1. Al2O(P2O7) (Imm2, no. 44): a fit to the RPA's screening (on r2SCAN's bands) range-separation parameter 1.25 Å⁻¹